amorphous In-Ga-Zn oxide (In:Ga:Zn = 2:2:1), hydroxyl's O at interstitial H (charge +1); LAK with a full core hole on r2SCAN geometries (remark: such values missed their lab check; a learned potential made the glass; some sites include a lasting rearrangement of the glass); shift of the centroid of the O K-edge absorption (relative to the same atom without the defect, mean over 33 sites) 0.95 eV; shift of the centroid of the O K-edge absorption (relative to the same atom without the defect, lowest of 33 sites) 0.65 eV; shift of the centroid of the O K-edge absorption (relative to the same atom without the defect, highest of 33 sites) 1.39 eV; scatter (1σ) of the shift of the centroid of the O K-edge absorption (over 33 sites) 0.19 eV; shift of the centroid of the O K-edge absorption (relative to the same atom without the defect, mean over the 3 sites where it's bonded to 2 Ga) 1.12 eV